- substrate-free HfO2 film 8 cation layers thick, cut parallel to the (001) plane of the tetragonal P42/nmc crystal, clean slab, indexed to a 3.6 × 3.6 × 5.2 Å bulk cell: r2SCAN+rVV10 (remark: not checked against measurements) ⟨M–O⟩ bond length of 2-coordinated surface O atoms 2.01 Å, Bader partial charge averaged over surface oxygen atoms bridging 2 cations -1.26 e, ⟨M–O⟩ bond length of 3-coordinated surface O atoms 2.12 Å, Bader partial charge averaged over surface oxygen atoms bridging 3 cations -1.32 e